Task: estimate the PBEsol on HSE06 geometries result for a defect pair of boron incorporated on the gallium sublattice and lithium incorporated on the gallium sublattice in GaN (charge -1, spin 1/2, about C1 symmetry, nucleus: Ga with 4 N at 1.93 to 2.00 Å, 4.38 Å from the atom with the most spin).
Answer: C_Q(⁶⁹Ga) 8.76 MHz and integrated spin magnetization in the atom's Voronoi volume 0.013 electrons

Q: What does r²SCAN-D4//ωB97X-D3(BJ) give for the gas-phase dissociation Zr(SiMe3)(OMe)3 → Zr(SiMe3)(OMe)2 + OCH3 (remark: not checked against measurements)?
A: The bond strength (BDE, 0 K) is 4.99 eV.

Q: What does r²SCAN+rVV10 give for a Si atom (in I3Si; bonded to 3 I, and to O of the surface) of reacted SiI4 (split into I3Si (on Hf and O) and I (on Hf)) on HfO2(-111) (monoclinic, clean surface) (coverage 0.76 per nm²) (remark: other products may be lower)?
A: The minimum Si–I bond length is 2.42 Å, the largest bond length d(Si–I) is 2.48 Å, the interatomic distance of the Si-O bond (adsorbate to substrate) is 1.60 Å and the vertical distance above the highest heavy atom of the adsorbate-free surface is 1.7 Å.

Task: estimate the DFT (PBEsol) result for randomly distributed substitutional W on Ru sites in Ru in P63/mmc, No. 194 (12.0 per 100 lattice sites).
Answer: minimum W–W nearest-neighbor distance 2.67 Å, smallest separation between any tungsten atom and its nearest ruthenium neighbour 2.57 Å and minimum Ru–Ru nearest-neighbor distance 2.59 Å

Q: What does r²SCAN+rVV10//rev-vdW-DF2 give for Mo(PhMe)2 adsorbed on Mo(110) precovered with 9.1 H per nm² (1.75 nm² cell) (remark: the same calculation in rev-vdW-DF2 missed its lab check on clean surfaces)?
A: The adsorption energy (negative values indicate binding) is -1.98 eV and the change in E_ads with respect to the pristine surface (positive = less strongly bound) is 0.36 eV.

Task: estimate the PBEsol on rescaled r²SCAN geometries result for (111) cleavage through a layer of substitutional Ni on Co sites in CoSi2 in Fm-3m, No. 225 (fluorite-type structure, 2.05 Ni per nm² or 1 per 4 primitive cells of the plane, neutral cell, cut between atomic planes 1.53 Å apart, with Si outermost on both sides) (remark: not checked against measurements).
Answer: change in relaxed ideal work of fracture per Ni atom (energy at the new surface minus that in the bulk, negative if embrittling) -0.11 eV, change in relaxed work of separation ΔW_sep/W_sep,0 relative to the pure crystal -1.1 % and ideal work of separation to form two relaxed surfaces 3.38 J m-2

Q: What does r²SCAN+rVV10 give for interstitial Pd in cristobalite-like GeSe2 in I-42d?
A: The Bader charge of the Pd atom in charge state +2 is 0.23 e, the Bader charge of the Pd atom in charge state +1 is 0.18 e and the Bader charge of the Pd atom in charge state 0 is 0.02 e.

Task: estimate the r²SCAN+rVV10 result for the etch step *Ni + *Br → NiBr(g) (the Ni is an adatom, and takes Br from the terrace) on NiAl(110) with 1.1 Br per nm² on its terrace (0.92 nm² cell).
Answer: Ni-Br separation at the saddle point (bond formed in the reaction) 3.11 Å, Al-Br separation at the saddle point (bond broken in the reaction) 2.51 Å, Ni-Br distance at the transition state, a bond that the reaction breaks, shorter of two 2.59 Å, Ni-Br distance at the transition state, a bond that the reaction breaks, longer of two 3.40 Å and ω_imag at the TS, lower bound on its absolute value 19 cm-1